- In₃PtTi₁₂ in P4/mmm, no. 123, neutral V_Ti (site 1 of 5), vs. pure elements, 32 atoms/cell: HSE (remark: doubtful: it includes the strain energy of another functional's geometry) defect formation energy 1.05 eV
- AgCo₄Se₈ in I-4m2, no. 119, neutral V_Se (3-fold site), vs. pure elements, 26 atoms/cell: HSE (remark: doubtful: it includes the strain energy of another functional's geometry) defect formation energy 1.47 eV
- AlGa₃P₃Sb in Amm2, no. 38, neutral Al_P (next to 4 Ga), vs. pure elements, 32 atoms/cell: SevenNet-l3i5 (machine-learned potential) defect formation energy 1.46 eV
- La8AsSe4S3 in R-3m, neutral La vacancy (next to 1 As, 2 S and 3 Se), 32-atom cell, from the pure elements: PET-MAD-S 1.6 (machine-learned potential) defect formation energy 2.48 eV
- Ga₄InIrY in P4/mmm, no. 123, neutral In_Ga, vs. pure elements, 28 atoms/cell: r2SCAN+D3(BJ)+SOC (remark: doubtful: it includes the strain energy of another functional's geometry) defect formation energy 0.33 eV
- Al₉Mg₅ in R-3m, no. 166, neutral Mg_Al (site 1 of 3), supercell of 56 atoms, under magnesium-rich conditions: r²SCAN defect formation energy 0.29 eV
- In₃Cu₈Hf in P3m1, no. 156, neutral Hf_Cu (site 4 of 4), vs. pure elements, 36 atoms/cell: HSE (remark: doubtful: it includes the strain energy of another functional's geometry) defect formation energy 1.76 eV
- Al₂Ga₅P₄Sb₃ in Cm, no. 8, neutral Ga_P (site 1 of 4), vs. pure elements, 42 atoms/cell: HSE (remark: doubtful: it includes the strain energy of another functional's geometry) defect formation energy 2.53 eV
- Al₂CuAg₂ in Imm2, no. 44, neutral Ag_Al (next to 2 Ag, 6 Al and 4 Cu), vs. pure elements, 35 atoms/cell: BEEF-vdW (remark: doubtful: it includes the strain energy of another functional's geometry) defect formation energy 0.44 eV
- AlGaCuHf in Pmmm, no. 47, neutral Cu_Al, vs. pure elements, 32 atoms/cell: HSE (remark: doubtful: it includes the strain energy of another functional's geometry) defect formation energy 0.87 eV
- AlGa₂N₂As in Pm, no. 6, neutral V_N (site 2 of 4), vs. pure elements, 24 atoms/cell: r²SCAN defect formation energy 2.33 eV
- La₂Pd₆BSn in C2/m, no. 12, neutral La_Pd, vs. pure elements, 30 atoms/cell: PET-OMAD-S (machine-learned potential) defect formation energy -0.32 eV
- Pd₇Fe in Fm-3m, no. 225, neutral V_Pd (next to 12 Pd), supercell of 32 atoms, under iron-rich conditions: r2SCAN+rVV10 defect formation energy 1.49 eV
- NbSn5 in Pmma, neutral O interstitial, 24-atom cell, Sn-rich: r²SCAN defect formation energy -1.94 eV
- TlYGeBr₆ in P312, no. 149, neutral Tlᵢ, vs. pure elements, 27 atoms/cell: MACE-MPA-0 (machine-learned potential) defect formation energy 0.19 eV
- AuSr₄N₂I in R-3m, no. 166, neutral V_Sr (site 2 of 2), vs. pure elements, 32 atoms/cell: HSE (remark: doubtful: it includes the strain energy of another functional's geometry) defect formation energy 3.91 eV